First-principles data

Compound & Symmetry & System & Functional & Adsorption energy of whole H2O in r2SCAN [eV] \\
\hline
B19 WIr & Pmma & (100) surface & r2SCAN & -0.69 \\
Cu2GaS3 (copper gallium sulfide) & No. 44 & (100) surface & r2SCAN & -0.59 \\
kuramite Cu3SnS4 & - & (102) surface & r2SCAN & -0.97 \\
fluorite-type CoSi2 & No. 225 & (111) surface & r2SCAN & -0.30 \\
Ta3Au2C2 (tantalum gold carbide) & No. 164 & (10-10) surface & r2SCAN & -0.98 \\
Rh2Ir2Si3As & No. 14 & (100) surface & r2SCAN & -0.29 \\
GeSb7 & No. 6 & (001) surface & r2SCAN & -0.21 \\
NiTi2Mo14S31 & P1 & (001) surface & r2SCAN & -1.03 \\
Ta6Au5C4 (tantalum gold carbide) & No. 166 & (0001) surface & r2SCAN & -0.27 \\
Pd-Tl compound Pd17Tl7 & No. 123 & (001) surface & r2SCAN & -0.40 \\
HgIn4Te2Se & No. 10 & (10-1) surface & r2SCAN & -0.48 \\
Zr14N15 (zirconium nitride) & No. 164 & (0001) surface & r2SCAN & -0.40 \\